* ZrTa2Ge2Si4 (space group No. 21): DFT (r2SCAN) density 8.423 g/cm³, mean distance to the nearest neighbour 2.596 Å, lattice constant a 4.915 Å, lattice constant b 8.466 Å, lattice constant c 6.734 Å, mean distance from the Zr site to its 10 nearest neighbours 2.779 Å
* GaAl3Sb4 (space group P-43m): DFT (PBEsol) volume 29.0 Å³ per atom
* MoAu3 (space group No. 166): EAM (force field) (remark: without LO-TO splitting) top optical phonon 156 cm⁻¹
* beta-TaNO (space group P21/c), -0.8% biaxial strain in the (010) plane: DFT (PBEsol) energy relative to the unstrained cell 2.143 meV/atom, mean in-plane stress, positive in tension -4.073 GPa
* Tl3TaS4 (space group No. 217): SOGGA11 theoretical band gap 3.08 eV [measured: band gap = 2.6 eV]
* W3NbC4 (space group No. 38): DFT (PBEsol) lowest optical phonon at the zone centre (negative if imaginary) 167.4 cm⁻¹, electron-phonon coupling constant λ 0.325, electrons' mean free path at 300 K 9.242 nm
* LaZrAs (space group No. 129): DFT (PBEsol) elastic constant C33 134.6 GPa, elastic constant C44 21.07 GPa, Drude plasma energy (mean over directions) 2.595 eV, Drude plasma energy (in the basal plane) 2.850 eV, Drude plasma energy (along c) 1.989 eV, resistivity times mean free path, ρλ (mean over directions) 26.26 10⁻¹⁶ Ω m²
* CaHfN2 (space group I41/amd): hybrid DFT (HSE06) theoretical smallest direct gap 1.045 eV
* YScAl2N4 (space group C2/m): DFT (PBEsol) lowest optical phonon at the zone centre (negative if imaginary) 188.0 cm⁻¹, mean electronic relative permittivity 8.147, long-wavelength refractive index (mean over directions) 2.854
* Al3In3SbAs5 (space group Cm): hybrid DFT (HSE06) energy of formation -0.24 eV per atom
* ZrNbCr4 (space group F-43m): MACE-MPA-0 (machine-learned potential) (remark: without LO-TO splitting) top optical phonon 297 cm⁻¹
* Mn3FeNi2 (space group No. 123), +1.5% (110) biaxial strain: BLYP theoretical band gap 0.00 eV